Calculated properties

Calculations on an O atom (bonded to 1 In, 1 Ga and 2 Zn; 3.70 Å from the defect) at interstitial H (charge -1; as a hydroxyl; nearest metals Ga at 2.3 Å, Ga at 2.4 Å, Zn at 2.4 Å, In at 2.6 Å and Zn at 2.7 Å) in amorphous InGaZnO4 with LAK on r2SCAN geometries (remark: such values missed their lab check; a learned potential made the glass; it may ionize in a larger cell; metals trap two of the electrons, and in HSE06 such forms are almost never as stable as charge +1; includes a lasting rearrangement of the glass) yield a quadrupole coupling C_Q of ¹⁷O of 1.67 MHz.